α-cristobalite SiO2(101) with 4.9 single silanols per nm², Cl atom (in CHCl2HfO2; bonded to Hf; one of 2 alike) of the adsorbed product of the step O-HfCl3* + HCOOH → O-HfCl2(O2CH)* + HCl (earlier: HfCl4 binds at O-H and loses Cl as HCl), coverage 0.61 per nm² by r2SCAN ΔSCF on r2SCAN+rVV10 geometries (remark: not checked against measurements; the product may have lower forms) => Cl 2p3/2 BE shift (reference: Cl attached to Hf in HfCl4 vapor) -1.34 eV, ΔBE_initial(Cl 2p3/2) vs. Cl bonded to Hf in HfCl4(g) -0.78 eV, electronic relaxation part of the chlorine 2p3/2 XPS shift, referenced to Cl attached to Hf in HfCl4 vapour -0.56 eV
β-Si3N4(0001) with 6.0 NH2 and 6.0 NH per nm², Cl atom (in Cl2H2NZr; bonded to Zr; accepting an H bond from N; Cl-Zr 2.52 Å) of the adsorbed product of the step N-ZrCl3* + NH3 → N-ZrCl2(NH2)* + HCl (earlier: ZrCl4 binds at N-H and loses Cl as HCl), coverage 0.67 per nm² by PBEsol ΔSCF on r2SCAN+rVV10 geometries (remark: not checked against measurements; the product may have lower forms) => Cl 2p3/2 BE shift (reference: Cl attached to Zr in ZrCl4 vapor) -4.05 eV
Mo(110) surface with a 1/2 ML (2×1) oxygen overlayer in threefold sites, Cl atom (in Cl3Si; bonded to Si; one of 3 alike) of reacted SiCl4 (split into Cl3Si (on O) and Cl (on Mo)), adsorption density 0.89 nm⁻² by RPBE ΔSCF on r2SCAN+rVV10 geometries (remark: not checked against measurements; other products may be lower) => ΔEB(Cl 2p3/2) relative to Si-bonded Cl in SiCl4 gas with the surface's pre-adsorption work function added -1.43 eV
amorphous Al2O3 with 7.2 F per nm², Cl atom (in Cl3Hf; bonded to Hf; Cl-Hf 2.32 Å; one of 2 alike) of reacted HfCl4 (split into Cl3Hf (on F and O) and Cl (on Al)), coverage 0.90 per nm² by r2SCAN ΔSCF on r2SCAN+rVV10 geometries (remark: not checked against measurements; one small patch, and a learned potential made the glass; the surface is metastable, as it has a lower form; other products may be lower) => Cl 2p3/2 BE shift (reference: Cl attached to Hf in HfCl4 vapor) -1.08 eV, ΔBE_initial(Cl 2p3/2) vs. Cl bonded to Hf in HfCl4(g) -0.36 eV, electronic relaxation part of the chlorine 2p3/2 XPS shift, referenced to Cl attached to Hf in HfCl4 vapour -0.72 eV